First-principles data

LaIrSi3 (space group I4mm)
functional: r²SCAN
average DOS within approximately ±0.2 eV of the Fermi level: 0.305 states/eV per atom

PdNiGe2 (space group Pmn21), +1.2% biaxial strain in the (001) plane
functional: r²SCAN
average DOS within approximately ±0.2 eV of the Fermi level: 0.274 states/eV per atom